Task: estimate the HSE result for F-43m BeTe(110) on P-4m2 AlGaAs2(112) [zincblende (110)], fit 2 (remark: not checked against measurements).
Answer: VBO (BeTe − AlGaAs₂) 0.04 eV and CBO (BeTe − AlGaAs₂) 0.65 eV

Task: estimate the r²SCAN result for InAs on (001) GaSb with Ge substitution for Ga at the interface (1.33×10¹⁴ per cm²).
Answer: ΔE (substituting for Ga in bulk GaSb, relative to the main interface site) 0.02 eV, energy on the Ga site in the eighth atomic layer of GaSb relative to the main interface site 0.02 eV, energy difference ΔE when replacing Ga in the fourth GaSb atomic layer, measured from the main interface site 0.02 eV and E_rel (Ga site, GaSb atomic layer 2, main interface site = 0) 0.00 eV

Task: estimate the r2SCAN+rVV10 result for Pm-3m Ti3AlN(111) on P-3m1 Ba5Ta4O15(0001).
Answer: shortest nearest-neighbor distance across the interface 1.97 Å and interface dipole potential step ΔV 2.78 eV

Task: estimate the r2SCAN with HSE06 band edges result for TiTe on Si(110) (remark: this method failed its lab check).
Answer: Schottky barrier Φ_n 0.39 eV and Schottky barrier Φ_p 0.73 eV

Task: estimate the r2SCAN with HSE06 band edges result for a Zr₃Fe/ZnO(0001) Schottky contact (remark: this method failed its lab check).
Answer: Schottky barrier Φ_n -0.66 eV and Schottky barrier Φ_p 3.16 eV

Q: What does r2SCAN+rVV10 with HSE06 band edges give for a Pt(110) contact to PdSe₂ monolayer (remark: this method failed a lab check: a barrier's change between two contacts, against spectra)?
A: The Schottky barrier Φ_n is 0.978 eV and the Schottky barrier Φ_p is 1.267 eV.

Q: What does r2SCAN+rVV10 give for R3m InSe(0001) on Fd-3m Ge(111)?
A: The shortest nearest-neighbor distance across the interface is 3.41 Å.

Q: What does HSE give for Ti substituting for W at the WSi₂(110)/Si(001) interface (1.12×10¹⁴ per cm²) (remark: another sort of site lies lower; an idealized interface; the same calculation in r2SCAN failed its lab check)?
A: The electron Schottky barrier height is 0.79 eV and the Schottky barrier height for holes is 0.36 eV.

Task: estimate the r2SCAN+rVV10 result for Im-3m Na(110) on F-43m TiPtGe(110) (remark: this method failed a lab check: work of separation).
Answer: work of separation 1.68 J/m^2

Task: estimate the r2SCAN with hybrid band edges result for Ti₀.₈Sc₀.₂O₁.₉ deposited on GaN (remark: a learned potential made the glass).
Answer: VBO (GaN − Ti₀.₈Sc₀.₂O₁.₉) 0.94 eV

Q: What does r²SCAN give for Hf₂La₂O₇ deposited on Si₃Ge (remark: a learned potential made the glass; this method failed its lab check)?
A: The gate dielectric density is 7.391 g/cm3 and the insulator ε_∞ is 4.081.

Q: What does r2SCAN+rVV10 with HSE06 band edges give for the tetragonal AgAlSe₂(110)/tetragonal MgSiAs₂(110) interface (remark: not checked against measurements)?
A: The VBO (AgAlSe₂ − MgSiAs₂) is -0.64 eV and the CBO (AgAlSe₂ − MgSiAs₂) is -0.09 eV.